Calculated properties

(110) surface of molybdenum covered with adsorbed ethylbenzene, 1.75 nm² cell, PhEt: ethylbenzene / r2SCAN+rVV10//rev-vdW-DF2 (remark: not checked against measurements) / mean adsorption energy per adsorbate (negative if bound) (0.6 per nm²): -3.02 eV / mean adsorption energy per adsorbate (negative if bound) (1.1 per nm²): -2.98 eV / mean adsorption energy per adsorbate (negative if bound) (1.7 per nm²): -2.92 eV / mean adsorption energy per adsorbate (negative if bound) (2.3 per nm²): -2.79 eV
an adlayer of NO on Al/Ni-terminated NiAl(110), 0.94 nm² cell / rev-vdW-DF2 (remark: not checked against measurements; the surface itself rearranges; lies above a mixture of thinner and denser layers in rev-vdW-DF2) / mean adsorption energy per adsorbate (negative if bound) (10.7 per nm²): -1.53 eV
N(CH$_3$)$_3$ on Ir(111), supercell area of 1.03 nm² / r2SCAN+rVV10//rev-vdW-DF2 / mean adsorption energy per adsorbate (negative if bound) (1.0 per nm²): -1.71 eV / mean adsorption energy per adsorbate (negative if bound) (1.9 per nm²): -1.46 eV / mean adsorption energy per adsorbate (negative if bound) (2.9 per nm²): -1.23 eV / mean adsorption energy per adsorbate (negative if bound) (3.9 per nm²): -1.04 eV
an adlayer of CH3 on Si-terminated ZrSi2(021) (axes c < a < b), 0.92 nm² cell / rev-vdW-DF2 (remark: not checked against measurements; the surface itself rearranges; may be far too high, as forms that rebuild the surface were set aside) / mean adsorption energy per adsorbate (negative if bound) (9.8 per nm²): -2.08 eV / mean adsorption energy per adsorbate (negative if bound) (10.9 per nm²): -1.94 eV
an adlayer of NO on Si-terminated PtSi(011) (axes b < a < c), 1.58 nm² cell / r2SCAN+rVV10//rev-vdW-DF2 (remark: not checked against measurements; the surface itself rearranges) / mean adsorption energy per adsorbate (negative if bound) (5.7 per nm²): -1.47 eV / mean adsorption energy per adsorbate (negative if bound) (6.3 per nm²): -1.40 eV
an adlayer of CO on Al-terminated Al3Ta(110), 1.4 nm² cell / rev-vdW-DF2 (remark: not checked against measurements) / mean adsorption energy per adsorbate (negative if bound) (0.7 per nm²): -0.96 eV / mean adsorption energy per adsorbate (negative if bound) (2.2 per nm²): -0.91 eV / mean adsorption energy per adsorbate (negative if bound) (4.3 per nm²): -0.85 eV / mean adsorption energy per adsorbate (negative if bound) (6.5 per nm²): -0.83 eV / mean adsorption energy per adsorbate (negative if bound) (8.6 per nm²): -0.81 eV / mean adsorption energy per adsorbate (negative if bound) (10.8 per nm²): -0.77 eV
overlayer of C$_2$H$_4$ on Si-terminated MnP-type RhSi(011) (axes b < a < c), supercell area of 1.58 nm² / RPBE//rev-vdW-DF2 (remark: not checked against measurements; lies above a mixture of thinner and denser layers in rev-vdW-DF2) / mean adsorption energy per adsorbate (negative if bound) (1.9 per nm²): -0.44 eV / mean adsorption energy per adsorbate (negative if bound) (2.5 per nm²): -0.29 eV / mean adsorption energy per adsorbate (negative if bound) (3.8 per nm²): -0.20 eV
adlayer of tmeda on Co/Si-terminated CoSi2(110), 1.62 nm² cell, tmeda: tetramethylethylenediamine / optB88-vdW//rev-vdW-DF2 (remark: not checked against measurements) / mean adsorption energy per adsorbate (negative if bound) (0.6 per nm²): -1.60 eV / mean adsorption energy per adsorbate (negative if bound) (1.2 per nm²): -1.49 eV / mean adsorption energy per adsorbate (negative if bound) (1.9 per nm²): -1.33 eV / mean adsorption energy per adsorbate (negative if bound) (2.5 per nm²): -1.23 eV